crystal & system & functional & remark & bonded F–Hf distance [Å] \\
\hline
fluorinated monoclinic HfO2(-111), with 18.3 F per nm² & surface F atom (bonded to Hf; 0.5 Å below the adsorbate-free surface's top heavy atom; one of 2 alike) beside intact adsorbed CoCp(CO)2, coverage 0.76 per nm² & r²SCAN+rVV10 & the surface is metastable, as it has a lower form; a bond of the surface opens & 1.91 \\